DFT results

Within optB88-vdW, Ba5AgZn4 [P4/mmm, No. 123] (remark: doubtful: it includes the strain energy of another functional's geometry) is found to have an energy of formation of -0.18 eV/atom.
The (11-20) surface of V2ZnN [R-3m] (7.1 Å film) was studied in optB88-vdW (remark: doubtful: it includes the strain energy of another functional's geometry), where its surface energy equals 2.58 J/m2.
Within r2SCAN, Pb6S5Te [P-3m1, No. 164] is found to have a lattice constant a of 4.290 Å and a lattice constant c of 21.01 Å.
Within HSE06, the (0 1 0) surface plane of In6AsSb5 [Amm2, No. 38] (8.9 Å thick layer) (remark: doubtful: it includes the strain energy of another functional's geometry) is found to have a surface energy of 0.40 J/m2.
The (110) surface of PtGaAl4 [I41/amd] (4.2 Å film) was studied in r2SCAN+SOC, where its surface energy equals 1.29 J/m2.
Cd10S2Te3Se5 [Pm, No. 6] was studied in PBEsol, where its volume equals 29.2 Å³/atom.
A slab cut parallel to the (001) plane of RhAsTe (thickness ~12 Å, P replacing the outermost As atoms) was studied in r2SCAN, where its electron affinity equals 4.72 eV.
An As_Te center (site 1 of 5) in Cd6STe5 [P3m1, No. 156] (1/15 substitution) was studied in r2SCAN, where its lattice constant a equals 4.521 Å, its lattice constant c equals 22.42 Å, its mean distance from the doped site to its 4 nearest neighbours equals 2.592 Å and its change in volume per atom equals -1.357 %.